PBEsol predicts that TiNbGaC (P63mc) has a C33 of 285.3 GPa, a C44 of 130.6 GPa and a Poisson's ratio (Hill) of 0.231.
WC predicts that LiGaS2 (I-42d) has a C33 of 62.01 GPa, a C44 of 32.16 GPa, a max. Γ phonon freq. (computed cell) of 388.0 1/cm, a Poisson's ratio (Hill) of 0.302, a longitudinal sound velocity vl (polycrystalline) of 4.992 km s⁻¹ and a transverse acoustic velocity vT in polycrystalline form of 2.659 km s⁻¹.